Crystal	Space group	Theory	Result
Rb5Al13O22	R3	r2SCAN+rVV10	crystallographic density Dx 3.75 g/cm3; energy relative to the most stable decomposition products 53 meV per atom; E_coh 5.94 eV per atom
TlVSiO5	P3121	r2SCAN+rVV10	crystallographic density Dx 4.64 g/cm3; energy relative to the most stable decomposition products 64 meV per atom; E_coh 5.70 eV per atom
CuHgKPt7Si8	P1	r2SCAN	crystallographic density Dx 9.86 g/cm3; E_coh 5.13 eV per atom; DOS at the Fermi level 0.13 per eV per atom
CrO8SiTe	C222_1	r2SCAN+rVV10	crystallographic density Dx 3.36 g/cm3; energy relative to the most stable decomposition products 55 meV per atom; E_coh 4.85 eV per atom
LiN4Ta2Ti	P-3m1	r2SCAN	crystallographic density Dx 9.64 g/cm3; energy relative to the most stable decomposition products 145 meV per atom; DOS at the Fermi level 0.36 per eV per atom
Ca5Cd2O8Sr	Cmmm	r2SCAN	crystallographic density Dx 4.76 g/cm3; energy relative to the most stable decomposition products 15 meV per atom; E_coh 5.01 eV per atom
Hg4MgS4Se	I-4	r2SCAN	crystallographic density Dx 6.62 g/cm3; energy relative to the most stable decomposition products 35 meV per atom; E_coh 2.29 eV per atom
magnesium bismuthate	P-31m	r2SCAN+rVV10	crystallographic density Dx 7.82 g/cm3; energy relative to the most stable decomposition products 118 meV per atom; E_coh 4.02 eV per atom
NaSc7Ta4WC9F6	Cm	r2SCAN	crystallographic density Dx 6.80 g/cm3; energy relative to the most stable decomposition products 4 meV per atom; E_coh 6.88 eV per atom; DOS at the Fermi level 0.06 per eV per atom
ErPdCu4	F-43m	r2SCAN	crystallographic density Dx 10.36 g/cm3; energy relative to the most stable decomposition products -23 meV per atom; DOS at the Fermi level 0.62 per eV per atom
double perovskite Ba2CdO6W	Fm-3m	r2SCAN	crystallographic density Dx 7.57 g/cm3; energy relative to the most stable decomposition products -31 meV per atom; E_coh 5.64 eV per atom
IPaS2	Cmcm	r2SCAN+rVV10	crystallographic density Dx 6.67 g/cm3; energy relative to the most stable decomposition products 40 meV per atom; E_coh 5.14 eV per atom